First-principles data

RPBE run on a single Co adatom on Cu(100) with Co in a quarter of its top layer (remark: the same calculation in r2SCAN+rVV10 missed its lab check on metal adatoms; the added element's arrangement is assumed) finished: ΔE_ads from the free atom (negative = exothermic) = -3.040 eV
RPBE run on a single V adatom on Mo(110) (remark: the same calculation in r2SCAN+rVV10 missed its lab check on metal adatoms; functionals disagree on its spin) finished: ΔE_ads from the free atom (negative = exothermic) = -4.128 eV
r2SCAN+rVV10 run on adsorbed Ti monomer on compressively strained Pt(111) (3%, biaxial) (remark: this method missed its lab check on metal adatoms; the program warned about an electronic state) finished: ΔE_ads from the free atom (negative = exothermic) = -6.485 eV